formula, case, method, remark, result
gaseous Mo(CO)4(PH3)⁺, cation of: tetracarbonyl(phosphine)molybdenum, ωB97M-V//ωB97X-D3(BJ), -, multiplicity of the most stable spin state 2
gaseous MoOBr, name: bromooxomolybdenum, ωB97M-V//ωB97X-D3(BJ), -, multiplicity of the most stable spin state 4
gaseous CoBr(CO)⁺, cation of: bromo(carbonyl)cobalt, ωB97M-V//ωB97X-D3(BJ), -, multiplicity of the most stable spin state 4
gaseous Sn(OEt)⁻, anion of: ethoxotin, ωB97M-V//ωB97X-D3(BJ), -, multiplicity of the most stable spin state 3
gaseous CoCl2(OH2)⁻, "in loosely held pieces, anion of: aquadichlorocobalt", ωB97M-V//ωB97X-D3(BJ), -, multiplicity of the most stable spin state 3
gaseous GaMe(tBu)⁻, anion of: (tert-butyl)(methyl)gallium, ωB97M-V//ωB97X-D3(BJ), -, multiplicity of the most stable spin state 1
gaseous ZnMe⁻, anion of: methylzinc, ωB97M-V//ωB97X-D3(BJ), -, multiplicity of the most stable spin state 1
gaseous CF3OO⁺, "in loosely held pieces, cation of: trifluoromethylperoxyl radical", ωB97M-V//ωB97X-D3(BJ), -, multiplicity of the most stable spin state 3
gaseous RhBr3, name: rhodium tribromide, ωB97M-V//ωB97X-D3(BJ), a ground state's spin is unsure, multiplicity of the most stable spin state 1
gaseous NiHCl, name: chlorohydridonickel, ωB97M-V//ωB97X-D3(BJ), -, multiplicity of the most stable spin state 3
gaseous ReF5⁻, anion of: rhenium pentafluoride, ωB97M-V//ωB97X-D3(BJ), -, multiplicity of the most stable spin state 4
gaseous ZrH, -, ωB97M-V//PBE0-D3(BJ), spin-orbit coupling is treated only roughly; a ground state's spin is unsure, multiplicity (2S + 1) of the ground state 4
gaseous FeF(CO)4⁻, anion of: tetracarbonylfluoroiron, ωB97M-V//ωB97X-D3(BJ), -, multiplicity of the most stable spin state 1
gaseous IrHCl3⁺, cation of: trichlorohydridoiridium, ωB97M-V//ωB97X-D3(BJ), -, multiplicity of the most stable spin state 1
gaseous OsO3F⁻, anion of: fluorotrioxoosmium, ωB97M-V//ωB97X-D3(BJ), -, multiplicity of the most stable spin state 1
gaseous SbI⁺, cation of: antimony monoiodide, ωB97M-V//ωB97X-D3(BJ), -, multiplicity of the most stable spin state 2